Simulation summary

The reaction N-H* + Al(OMe)3 → N-Al(OMe)2* + MeOH (first ligand exchange) on β-Si3N4(0001) surface with 6.0 NH2/nm² and 6.0 NH/nm² (1.50 nm² cell) was studied in r2SCAN+rVV10, where its highest occupied level of the slab (before the step, relative to vacuum) equals -4.24 eV, its lowest unoccupied level of the slab (before the step, relative to vacuum) equals -0.54 eV, its highest occupied level of the slab (after the step, with any gaseous product gone, relative to vacuum) equals -4.49 eV and its lowest unoccupied level of the slab (after the step, with any gaseous product gone, relative to vacuum) equals -0.80 eV.

diffusion of the O self-interstitial along the (120) twin boundary in monoclinic HfO2 (charge -2) was studied in DFT-HSE06 (remark: the same calculation in r2SCAN missed its lab check; no finite-size charge correction), where its migration barrier (along [001]) equals 0.32 eV.

heavily aluminum-doped ZnSe (F-43m, 1.4×10²¹ dopant atoms/cm³ on 6.25% of the zinc sites) (periodic array of neutral dopants, at the undoped r2SCAN lattice, no spin-orbit coupling) was studied in HSE06 on r2SCAN geometries (remark: this method missed its lab check), where its computed change in the band gap on doping (between the host-like band edges) equals -0.083 eV.

Within rev-vdW-DF2, fluorine ingress at the (100) face of molybdenum (the most weakly bound atom of an adsorbed layer of 10.1 F atoms/nm² (8 per cell), with the others left on the surface, from its most stable site on the surface to that up to 2.15 Å deep) (remark: not checked against measurements; a lower route may have been missed; the saddle leads to a state with another adatom moved) is found to have an overall barrier (without zero-point energy) of 4.36 eV, a zero-point correction to the barrier of 0 eV and a rate prefactor (300 °C) of 3e+12 s⁻¹.

Within HSE06 on r2SCAN geometries, an In atom (bonded to 6 O at 2.07 to 2.31 Å) in a-In-Zn-O (cation ratio In:Zn = 1:1) (defect-free, quenched sample 6) (remark: such values missed their lab check, which had only other elements; a learned potential made the glass) is found to have a quadrupole coupling C_Q of ¹¹⁵In of -226 MHz.

Within one-shot HSE06 on r2SCAN+rVV10 orbitals and geometries, a free-standing (101) film of 8 cation layers cut from non-polar orthorhombic (Pbcn) Hf0.5Zr0.5O2 (indexed on a 4.9 × 5.7 × 5.2 Å cell, Hf and Zr in alternate planes, bare) (remark: this method missed its lab check; it may have no barrier to the lower form; only metastable; the k-mesh can miss a band edge) is found to have an ionisation energy (from the bulk band edge, face with the lower vacuum level) of 7.96 eV.

the gas-phase addition Mo((CH3)3CN)2Cl2 + CH3OH → Mo((CH3)3CNH)((CH3)3CN)(CH3O)Cl2 was studied in ωB97X-D3(BJ), where its H-O distance (broken bond, in the product) equals 4.37 Å, its H-O Mayer bond order (broken bond, in the product) equals 0.00, its Mo-O distance (new bond in the product) equals 1.86 Å, its Mo-O Mayer bond order (new bond in the product) equals 0.92, its H-N distance (new bond in the product) equals 1.01 Å and its H-N Mayer bond order (new bond in the product) equals 0.94.

Within HSE06 on r2SCAN+rVV10 geometries, layered hexagonal (held flat) AlN with Ga on 8.33% of the cation sites and Y on 8.33% of the cation sites (stress-free, one quasi-random Al40Ga4Y4N48 cell) (remark: not checked against measurements) is found to have a highest filled level relative to the wurtzite phase's (aligned at the anions) of 0.93 eV and a lowest empty level relative to the wurtzite phase's (aligned at the anions) of 0.16 eV.

Within HSE06 on r2SCAN geometries, SrTiO3 in the cubic Pm-3m structure with 4.17% of the O atoms replaced by F (2.1×10²¹ cm⁻³) (periodic array of neutral dopants, at the undoped r2SCAN lattice, no spin-orbit coupling) (remark: this method missed its lab check; forms that distort the whole host were lower) is found to have an optical effective mass (undoped host with as many electrons in rigid bands) of 0.729 m_e and a unscreened plasma energy (undoped host with as many electrons in rigid bands) of 1.99 eV.

Within DFT-r2SCAN, an O atom (bonded to 1 In, 1 Ga and 1 Zn; 2.61 Å from the defect) at interstitial H (charge -1; as a hydroxyl; nearest metals Ga at 2.3 Å, Zn at 2.4 Å, Zn at 2.5 Å, Zn at 2.6 Å and In at 2.6 Å) in amorphous InGaZnO4 quenched at 3 K/ps (remark: such values missed their lab check; a learned potential made the glass; it may ionize in a larger cell; metals trap two of the electrons, and in HSE06 such forms are almost never as stable as charge +1) is found to have a quadrupole coupling C_Q of ¹⁷O of 3.93 MHz and a field-gradient asymmetry η of 0.75.

Within DFT-PBEsol, the band of the antisymmetric Si-F stretch of F bonded to Si (the lower in wavenumber of 2 such; one mode per cell) at the reacting site before the step F* + SiF3* → SiF4 (earlier: SiF4 dissociates at its bond to F) on Ir(111) with no preadsorbed species (1.0 nm² cell) is found to have a mean length of the stretching bonds of 1.602 Å.

A gallium-on-arsenic antisite defect adjacent to arsenic-site carbon in zinc blende gallium monoarsenide (charge 0, spin 1/2, about Cs symmetry, nucleus: Ga with 4 As at 2.45 to 2.46 Å, 6.17 Å from the atom with the most spin, mean of 2 alike) was studied in PBEsol on HSE06 geometries (remark: probably depends on the cell's size; the isotropic part lacks core polarization), where its isotropic ⁶⁹Ga hyperfine coupling a equals 17.0 MHz and its axial ⁶⁹Ga hyperfine coupling b (A∥ = a + 2b) equals 5.46 MHz.

Within r2SCAN-D4//ωB97X-D3(BJ), the gas-phase protolysis Al(CH3CH(CH3)O)(CH3)2 + CH3SH → Al(CH3CH(CH3)O)(CH3S)(CH3) + CH4 (remark: the same calculation in ωB97M-V missed its lab check on activation energies) is found to have an activation enthalpy at 298 K (from separated reactants, singlet path) of -1.0 kJ/mol.

Ge solute in AuAl2 (gold dialuminide) (Fm-3m, no. 225) (rich limits set by the pure elements or spontaneous vacancies, ignoring other compounds) was studied in optB86b-vdW on r2SCAN geometries (remark: the same calculation in r2SCAN missed its lab check), where its equilibrium activation energy of diffusion by Al vacancies, from its most stable site (Au-rich) equals 1.74 eV and its equilibrium activation energy of diffusion by Al vacancies, from its most stable site (Al-rich) equals 3.21 eV.

Within LAK ΔSCF on r2SCAN geometries, an In atom (with a share of the trapped electrons; neighbours O at 2.13, 2.17, 2.27 and 2.36 Å; nearest metal Zn at 2.61 Å; 5.11 Å from the defect) at an O vacancy holding one H (charge -1; as H on metal; the missing O was bonded to 1 Ga and 2 Zn; nearest metals Ga at 1.8 Å, Zn at 1.9 Å, Zn at 2.5 Å, Ga at 2.9 Å and Zn at 3.4 Å) in a-In–Ga–Zn–O with cation ratio In:Ga:Zn = 1:3:6 (remark: not checked against measurements; a learned potential made the glass; it may ionize in a larger cell; metals trap two of the electrons, and in HSE06 such forms are almost never as stable as charge +1; without the cell's charged background, about 0.2 eV higher per unit of positive charge) is found to have a core-level In 3d binding-energy shift (relative to its element's mean in the defect-free film) of -1.02 eV.

Within RPBE, Ru on the W site at the coincidence interface between tetragonal WSi2(110) and Ti-terminated TiN(111) (one solute atom per 0.71 nm², matched at 4:9 surface cells, rotated by 0.2°, TiN strained by 1.2% and 0.4%) (remark: not checked against measurements; an idealized interface, with no sites tried inside the TiN) is found to have a segregation energy from a substitutional site in bulk WSi2 (negative if bound) (most stable site) of -1.19 eV.

Sn replacing Si at the (131) twin boundary in C54-phase TiSi2 (one solute atom per 0.73 nm², with a the shortest axis and c the longest) was studied in DFT-PBEsol (remark: not checked against measurements), where its Rice-Wang change in the work of separation per solute atom (negative if embrittling) (solute at its most stable site on either fracture surface) equals -1.38 eV.

Within RPBE//r2SCAN+rVV10, the reaction O-VCl3* + NH3 → O-VCl2(NH2)* + HCl (co-reactant's ligand exchange; following O-H* + VCl4 → O-VCl3* + HCl; the grafted V is bonded to one O and one OH of the surface) on α-cristobalite SiO2(101) with 4.9 single silanols per nm² (1.63 nm² cell) (remark: not checked against measurements) is found to have an adsorption energy before reaction (negative if bound) of -1.03 eV, a reaction energy (from the separated reactants to the separated products) of 0.22 eV, a reaction energy (from the separated reactants to the separated products, at the best site found) of 0.08 eV, a reaction energy (from the separated reactants to the adsorbed products, before desorption) of 0.50 eV and a desorption energy of the gaseous product of -0.28 eV.

Within DFT-HSE06, substitutional platinum in diamond-cubic germanium (at the measured lattice, charge -1, spin 1/2, about Cs symmetry, nucleus: Ge with 4 Ge at 2.45 Å, 6.26 Å from the atom with the most spin, mean of 2 alike) (remark: sensitive to the k-mesh; rough, as it's sensitive to the k-mesh; the isotropic part lacks core polarization) is found to have an isotropic ⁷³Ge hyperfine coupling a of -6.16 MHz and an axial ⁷³Ge hyperfine coupling b (A∥ = a + 2b) of -0.65 MHz.

Within DFT-r2SCAN, BaTiO3 (P4mm) (tetragonal perovskite structure, in tension along [111], other stresses relaxed) (remark: in r2SCAN the structure is unstable, or nearly so, even before it's strained) is found to have a volume change (at 1% tensile strain) of 0.8 %, a volume change (at 1.38% tensile strain) of 1.1 %, a volume change (at 1.75% tensile strain) of 1.4 %, a volume change (at 2.5% tensile strain) of 2.0 %, a volume change (at 5% tensile strain) of 4.2 % and a volume change (at 7.5% tensile strain) of 6.4 %.

Within DFT-HSE06, gallium-site zinc adjacent to gallium-site cadmium in α-gallium mononitride (net spin 1 μB at charge -1 and 0 μB at charge -2, in a metastable form at charge -2) (remark: the pair isn't bound at some charges; such barriers missed their lab check, and real ones can be far lower) is found to have a classical capture barrier from the configuration-coordinate curves (electron capture at charge -1) of 0.98 eV, a Marcus capture barrier (electron capture at charge -1) of 1.46 eV and a Marcus capture barrier (hole capture at charge -2) of 0.45 eV.

a lone Bi adatom at a square-microfaceted A step on Re(0001) was studied in transition-state theory on r2SCAN+rVV10 (remark: this method missed its lab check on barriers), where its rate per path of hopping along the step's foot (25 °C) equals 0.25 s⁻¹, its rate per path of hopping along the step's foot (100 °C) equals 100 s⁻¹, its rate per path of hopping along the step's foot (250 °C) equals 97000 s⁻¹ and its rate per path of hopping along the step's foot (400 °C) equals 4.3e+06 s⁻¹.

Within r2SCAN on HSE06 geometries, Ca on Y's site next to N on O's site in cubic Y2O3 (Ia-3) (charge -1, spin 1/2, on the Y site with 6 O at a mean 2.28 Å, about C1 symmetry, nucleus: O with 4 Y at 2.26 to 2.31 Å, 3.0 Å from the atom with the most spin) is found to have a net spin on the atom (in its Voronoi cell) of 0.034 electrons.

Within DFT-PBEsol, Al3Sc (scandium trialuminide) (Pm-3m, no. 221) (L12 structure, in biaxial tension in (100), equal strains in the plane, free along its normal) (remark: past the first instability in r2SCAN) is found to have a mean in-plane true stress (at 12% biaxial strain) of 7.62 GPa.

Within rev-vdW-DF2, RhCl2/Rh(100) (remark: this method missed its lab check) is found to have a formation energy (against Rh(s), HCl(g) and H2(g)) of -1.86 eV.

Within DFT-r2SCAN, an O atom (bonded to 1 In and 2 Ga; 3.69 Å from the defect) at interstitial H (charge -1; as a hydroxyl; nearest metals Ga at 2.5 Å, Ga at 2.5 Å, Ga at 2.6 Å, Ga at 2.6 Å and Ga at 2.9 Å) in a-In-Ga-O (cation ratio In:Ga = 1:5) (remark: such values missed their lab check; a learned potential made the glass; metals trap two of the electrons, and in HSE06 such forms are almost never as stable as charge +1; includes a lasting rearrangement of the glass) is found to have a quadrupole coupling C_Q of ¹⁷O of 5.43 MHz and a field-gradient asymmetry η of 0.70.

Within r2SCAN+rVV10 with HSE06 band edges, lead-site gallium in galena (lead monosulfide) (Fm-3m, no. 225) (in the growth that favours it most, with chemical potentials relative to the elements of -0.21 eV for Ga and 0 eV for Pb) (remark: not checked against measurements) is found to have a formation energy with Fermi level at valence band top (charge +1) of 0.30 eV, a formation energy with Fermi level at valence band top (charge -1) of 1.63 eV and a formation energy with Fermi level in mid gap of 0.71 eV.

Within DFT-r2SCAN, an O atom (bonded to 1 Ga and 2 Zn; to 1 Ga and 3 Zn without the defect; 1.54 Å from the defect) at interstitial H (charge -1; as a hydroxyl; nearest metals Ga at 2.2 Å, Ga at 2.5 Å, Zn at 2.6 Å, Zn at 2.6 Å and Zn at 2.9 Å) in amorphous Ga-Zn oxide (Ga:Zn = 1:5) (remark: not checked against measurements; a learned potential made the glass; it may ionize in a larger cell; metals trap two of the electrons, and in HSE06 such forms are almost never as stable as charge +1; without the cell's charged background, about 0.2 eV higher per unit of positive charge; with the core hole its sign may differ) is found to have an initial-state O 1s binding-energy shift (relative to its element's mean in the defect-free film) of -0.43 eV and an initial-state O 1s binding-energy shift (relative to the same atom without the defect) of -0.62 eV.

an individual Pt adatom at the Co(0001) B-step with triangular microfacets was studied in r2SCAN+rVV10 (remark: this method missed its lab check on barriers; the adatom is metastable, as it's lower once it enters or rearranges the surface), where its hopping barrier on the upper terrace equals 0.045 eV, its hopping barrier along the step's foot equals 0.433 eV, its barrier for descending the step by a hop, from its upper edge equals 0.748 eV and its Ehrlich-Schwoebel barrier by a hop (descent saddle less terrace saddle) equals 0.513 eV.

Oxygen-site chlorine in monoclinic zirconium(IV) oxide (P21/c, no. 14) (charge +3, on the O site with 3 Zr at 2.05 to 2.16 Å) was studied in DFT-r2SCAN (remark: such values missed their lab check; metastable, as the same atoms form a lower defect), where its initial-state O 1s binding-energy shift from the perfect crystal (one atom 3.0 Å from the defect's centre) equals 0.47 eV, its initial-state O 1s binding-energy shift from the perfect crystal (one atom 3.2 Å from the defect's centre) equals 0.40 eV, its initial-state O 1s binding-energy shift from the perfect crystal (one atom 3.4 Å from the defect's centre, the lower in value of 2 sorts there) equals 0.41 eV, its initial-state O 1s binding-energy shift from the perfect crystal (one atom 3.4 Å from the defect's centre, the higher in value of 2 sorts there) equals 0.76 eV, its initial-state O 1s binding-energy shift from the perfect crystal (one atom 3.5 Å from the defect's centre) equals 0.51 eV and its initial-state O 1s binding-energy shift from the perfect crystal (one atom 4.2 Å from the defect's centre) equals 0.89 eV.

Within rev-vdW-DF2 on r2SCAN+rVV10 geometries, the reaction Si-C + CH3OH → Si-OCH3 + H-C of one molecule with one Si-C bond in a-SiOCN containing 11 at.% H (Si40O40N18C10H14 cell) (at one 1.88 Å bond picked as typical, with the attacked Si bonded to 2 O, 1 N and 1 C, and the leaving C to 2 H and 2 Si at angles of 106°, 106° and 129° to the bond) (remark: the same calculation in r2SCAN+rVV10 missed its lab check on reaction energies; the glass is a bond-switching model) is found to have a reaction energy (from the free gas and the empty glass, negative if favourable) of 0.62 eV.

Within rev-vdW-DF2, solid Pd(C9H5F5NO)2 (C9H5F5NO has SMILES [O-]C(=Cc1ccccn1)C(F)(F)C(F)(F)F) (molecular crystal, space group P21/c, 2 formula units per primitive cell) (remark: this method missed its lab check on differences between like compounds; melting and decomposition are ignored; this method overstates metal-organics' vapor pressures, on average over tenfold; this functional's sublimation energies depend on the pseudopotentials) is found to have a log10 of the vapor pressure in Pa (25 °C) of -7.7, a log10 of the vapor pressure in Pa (150 °C) of 0.2, a log10 of the vapor pressure in Pa (200 °C) of 2.1, a log10 of the vapor pressure in Pa (250 °C) of 3.7 and a sublimation temperature at a vapor pressure of 1 Torr of 474 K.